{"formula": "ScZr4Cd", "sg": "Cmmm", "case": "on the lattice of ScZr4In", "xc": "PET-MAD-S 1.6 (machine-learned potential)", "remark": "without LO-TO splitting", "highest zone-center phonon [cm⁻¹]": 189}
{"formula": "AgNaSe", "sg": "Cmme", "xc": "PET-MAD-S 1.6+D3(BJ) (machine-learned potential)", "remark": "doubtful: it relaxed to a cell whose proportions differ from the given one's by over 8%; without LO-TO splitting", "highest zone-center phonon [cm⁻¹]": 245}
{"formula": "ScPt2Zn", "sg": "I4/mmm", "case": "-1.5% uniaxial strain along [100]", "xc": "HSE06", "remark": "without LO-TO splitting", "highest zone-center phonon [cm⁻¹]": 276}
{"formula": "In₃Hg₃As₂PSe₃", "sg": "Cm", "xc": "optPBE-vdW", "remark": "without LO-TO splitting", "highest zone-center phonon [cm⁻¹]": 291}
{"formula": "YCsSTe", "sg": "R3m", "xc": "r2SCAN", "remark": "without LO-TO splitting", "highest zone-center phonon [cm⁻¹]": 234}
{"formula": "NiTi₂", "sg": "I4/mmm", "xc": "LDA", "remark": "without LO-TO splitting", "highest zone-center phonon [cm⁻¹]": 333}
{"formula": "Sr2ThS4", "sg": "Cmmm", "xc": "r2SCAN", "remark": "without LO-TO splitting", "highest zone-center phonon [cm⁻¹]": 279}
{"formula": "Zn4STe3", "sg": "C2/m", "xc": "PBEsol", "remark": "without LO-TO splitting", "highest zone-center phonon [cm⁻¹]": 193}
{"formula": "Mg₂SrF₆", "sg": "P-31m", "xc": "r2SCAN", "remark": "without LO-TO splitting", "highest zone-center phonon [cm⁻¹]": 472}
{"formula": "GaPdMg₄", "sg": "I422", "xc": "HSE06", "remark": "without LO-TO splitting", "highest zone-center phonon [cm⁻¹]": 265}
{"formula": "beta-BeO", "xc": "PET-OMAD-S (machine-learned potential)", "remark": "without LO-TO splitting", "highest zone-center phonon [cm⁻¹]": 962, "experimental value": "BeO (bromellite, P63mc): highest zone-centre phonon = 1097 cm⁻¹ (Raman)"}
{"formula": "LiSeO₃F", "sg": "C2/m", "case": "on the lattice of LiSO3F", "xc": "SevenNet-l3i5+D3(BJ) (machine-learned potential)", "remark": "without LO-TO splitting", "highest zone-center phonon [cm⁻¹]": 976}
{"formula": "CrV₃Ta₂", "sg": "R-3m", "xc": "MACE-MPA-0 (machine-learned potential)", "remark": "without LO-TO splitting", "highest zone-center phonon [cm⁻¹]": 282}
{"formula": "PdTa", "sg": "Pmma", "xc": "MACE-MPA-0 (machine-learned potential)", "remark": "without LO-TO splitting", "highest zone-center phonon [cm⁻¹]": 164}
{"formula": "SnInCu₂Ni₂", "sg": "I4mm", "xc": "HSE06", "remark": "without LO-TO splitting", "highest zone-center phonon [cm⁻¹]": 224}
{"formula": "BiAgSrBa", "sg": "F-43m", "case": "+3% biaxial strain in the (111) plane", "xc": "PET-OMAD-S (machine-learned potential)", "remark": "without LO-TO splitting", "highest zone-center phonon [cm⁻¹]": 100}
{"formula": "D03 GaMn₃", "sg": "Fm-3m", "xc": "HSE06", "remark": "not the ground state; doubtful; without LO-TO splitting", "highest zone-center phonon [cm⁻¹]": 225}
{"formula": "NiBa₃O₄", "sg": "R-3c", "xc": "HSE06", "remark": "without LO-TO splitting", "highest zone-center phonon [cm⁻¹]": 592}
{"formula": "BaAs₃", "sg": "C2/m", "xc": "PBEsol", "remark": "without LO-TO splitting", "highest zone-center phonon [cm⁻¹]": 242}
{"formula": "HgLi₂Br₄", "sg": "I-42m", "case": "at 1.5 GPa", "xc": "r2SCAN", "remark": "without LO-TO splitting", "highest zone-center phonon [cm⁻¹]": 351}
{"formula": "GaAgTe₂", "sg": "I-42d", "case": "+3% biaxial strain in the (110) plane", "xc": "HSE06", "remark": "without LO-TO splitting", "highest zone-center phonon [cm⁻¹]": 196}
{"formula": "BeCd₂S₂Te", "sg": "I-4m2", "xc": "HSE06", "remark": "without LO-TO splitting", "highest zone-center phonon [cm⁻¹]": 484}
{"formula": "WTi₂Ta₃", "sg": "Cmmm", "xc": "HSE06", "remark": "without LO-TO splitting", "highest zone-center phonon [cm⁻¹]": 233}
{"formula": "AlGaSSe₂", "sg": "Cc", "case": "-3% biaxial strain in the (001) plane", "xc": "PBE0-1/3", "remark": "without LO-TO splitting", "highest zone-center phonon [cm⁻¹]": 503}
{"formula": "monoclinic NiP2", "sg": "C2/c", "xc": "PET-OMAD-S (machine-learned potential)", "remark": "without LO-TO splitting", "highest zone-center phonon [cm⁻¹]": 471}
{"formula": "B3P2Sb", "sg": "P3m1", "case": "+0.5% biaxial strain in the (0001) plane", "xc": "r2SCAN", "remark": "without LO-TO splitting", "highest zone-center phonon [cm⁻¹]": 797}
{"formula": "Cd₂ZnSe₃", "sg": "P3m1", "case": "-2% uniaxial strain along [0001]", "xc": "PET-OMAD-S (machine-learned potential)", "remark": "without LO-TO splitting", "highest zone-center phonon [cm⁻¹]": 231}
{"formula": "Sc3InO", "sg": "Pm-3m", "xc": "PBEsol", "remark": "without LO-TO splitting", "highest zone-center phonon [cm⁻¹]": 471}
{"formula": "NbMn4Al", "sg": "F-43m", "xc": "PBEsol", "remark": "without LO-TO splitting", "highest zone-center phonon [cm⁻¹]": 387}
{"formula": "Cu₄AgLi₅", "sg": "Cmmm", "xc": "HSE06", "remark": "without LO-TO splitting", "highest zone-center phonon [cm⁻¹]": 426}
{"formula": "K₃H₂F", "sg": "Immm", "xc": "SG4", "remark": "without LO-TO splitting", "highest zone-center phonon [cm⁻¹]": 677}
{"formula": "In₂AuTi", "sg": "P4/mmm", "case": "-3.6% uniaxial strain along [001]", "xc": "HSE06", "remark": "without LO-TO splitting", "highest zone-center phonon [cm⁻¹]": 237}